First-principles data

| crystal | case | theory | remark | top-interface CBO shift from the stoichiometric-interface value [eV] |
|---|---|---|---|---|
| a shorted capacitor of polar (Pca21) Hf0.5Zr0.5O2 (111) between Pt(111) electrodes | 6 cation planes thick, ordered alloy, fcc Pt strained to fit the film, abrupt single-domain model, polarization counted from cubic fluorite, with 1/2 O added for each outermost cation at its top interface, polarized away from the top interface | PBEsol on r2SCAN+rVV10 geometries | not checked against measurements; an electrode reconstructed; an electrode reconstructed in the reference capacitor | 0.71 |
| orthorhombic (Pca2_1) Hf₀.₅Zr₀.₅O₂(001) ferroelectric capacitor with O-terminated RuO₂(100) electrodes at zero bias | 8 cation planes thick, ordered alloy, rutile RuO2 strained to fit the film, abrupt single-domain model, polarization counted from cubic fluorite, with 1/2 O added for each outermost cation at its top interface, polarized toward the top interface | PBEsol on r2SCAN+rVV10 geometries | not checked against measurements; sensitive to spin in the reference capacitor; the reference film became distorted at an interface | 1.79 |